SnO2 (space group Pnma); r2SCAN+rVV10; ρ_calc: 6.51 g/cm^3; cohesive energy Ec: 4.90 eV atom⁻¹ [experiment: SnO2 (P42/mnm): density = 7 g/cm³ (288 to 298 K); SnO2 (rutile, P42/mnm): cohesive energy = 330 kcal/mol]
chalcopyrite LiAlTe2; DFT (r2SCAN); high-frequency dielectric constant ε∞ (r2SCAN): 5.60
TaSe3 (space group P2_1/m); r2SCAN+D4; ΔEf: -0.75 eV atom⁻¹
Ac4TeSeS4 (space group P-3m1); r2SCAN+rVV10; ΔEf: -2.43 eV atom⁻¹